Q: What does r2SCAN give for the NiLaSi (110) surface (space group I41md) (film thickness 4.4 Å)?
A: The work function Φ is 2.92 eV.

Task: estimate the LDA result for platinum replacing cobalt in CuCoSi2 (space group Pmc21) (doped with 12.5% platinum).
Answer: DOS near E_F (about ±0.4 eV) 0.317 states/eV per atom